compound, system, functional, remark, result
non-crystalline In–Ga–Zn oxide with [In]:[Ga]:[Zn] = 2:2:1, "O atom (bonded to 2 In, 1 Ga and 1 Zn at 1.84 to 2.60 Å), non-defective cell, melt-quench realization 7", HSE06 on r2SCAN geometries, "such values missed their lab check; a learned potential made the glass; the sign means little, as η is near 1", ¹⁷O C_Q -4.39 MHz
amorphous In-Ga-Zn oxide (In:Ga:Zn = 2:1:1), "O atom (bonded to 1 In, 1 Ga and 1 Zn; 2.96 Å from the defect) at an O vacancy holding one H (charge +1; as H on metal; the missing O was bonded to 2 In and 2 Zn; nearest metals Zn at 2.0 Å, In at 2.2 Å, In at 2.2 Å, Zn at 2.5 Å and Zn at 3.5 Å)", HSE06 on r2SCAN geometries, such values missed their lab check; a learned potential made the glass, ¹⁷O C_Q 3.70 MHz
amorphous In-Ga-Zn oxide (In:Ga:Zn = 3:1:1), "O atom (bonded to 3 In and 1 Zn; 3.53 Å from the defect) at an O vacancy holding one H (charge +1; as H on metal; the missing O was bonded to 3 In and 1 Ga; nearest metals Ga at 2.0 Å, In at 2.3 Å, In at 2.4 Å, In at 2.5 Å and In at 2.9 Å)", HSE06 on r2SCAN geometries, such values missed their lab check; a learned potential made the glass, ¹⁷O C_Q 2.42 MHz
non-crystalline In–Ga–Zn oxide with [In]:[Ga]:[Zn] = 3:2:1, "O atom (bonded to 2 In and 2 Zn; 3.45 Å from the defect) at an O vacancy (charge 0; the missing O was bonded to 2 In, 1 Ga and 1 Zn; nearest metals Zn at 1.7 Å, Ga at 1.7 Å, In at 2.6 Å, In at 3.0 Å and In at 3.7 Å)", r2SCAN, "such values missed their lab check; a learned potential made the glass; the sign means little, as η is near 1", ¹⁷O C_Q -1.81 MHz; electric-field-gradient (EFG) asymmetry η 0.98
amorphous In2O3, "O atom (bonded to 4 In at 2.15 to 2.27 Å), non-defective cell, melt-quench realization 3", r2SCAN, such values missed their lab check; a learned potential made the glass, ¹⁷O C_Q -1.73 MHz; electric-field-gradient (EFG) asymmetry η 0.66
a-InZnO (In:Zn = 1:1), "O atom (of a hydroxyl; neighbours Zn at 1.96 Å (which has 4 O), Zn at 2.03 Å (5 O), Zn at 2.07 Å (5 O); H at 1.017 Å; 1.02 Å from the defect) at interstitial H (charge +1; as a hydroxyl; nearest metals Zn at 2.2 Å, Zn at 2.4 Å, Zn at 2.5 Å, In at 2.6 Å and In at 2.7 Å)", HSE06 on r2SCAN geometries, such values missed their lab check; a learned potential made the glass; includes a lasting rearrangement of the glass, ¹⁷O C_Q -2.74 MHz; electric-field-gradient (EFG) asymmetry η 0.69
non-crystalline In–Ga–Zn oxide with [In]:[Ga]:[Zn] = 2:1:3, "O atom (bonded to 2 In and 2 Ga; 3.59 Å from the defect) at an O vacancy holding one H (charge +1; as H on metal; the missing O was bonded to 2 In, 1 Ga and 1 Zn; nearest metals In at 2.1 Å, In at 2.3 Å, Ga at 2.3 Å, Zn at 3.0 Å and Zn at 3.4 Å)", r2SCAN, "such values missed their lab check; a learned potential made the glass; the sign means little, as η is near 1", ¹⁷O C_Q -1.59 MHz; electric-field-gradient (EFG) asymmetry η 0.98
non-crystalline In–Ga–Zn oxide with [In]:[Ga]:[Zn] = 4:2:3, "O atom (bonded to 3 In and 1 Zn at 1.94 to 2.28 Å), non-defective cell, melt-quench realization 2", LAK on r2SCAN geometries, such values missed their lab check; a learned potential made the glass, ¹⁷O C_Q -1.90 MHz